Calculations on Sr2ZnPAs (P2_1/m) with hybrid DFT (HSE06) yield a formation energy of -1.01 eV/atom.
Calculations on an ultrathin sheet of copper monoiodide (CuI) (P-3m1) (1 layer) with v2-sregTM yield a mean electron effective mass of 0.33 m_e.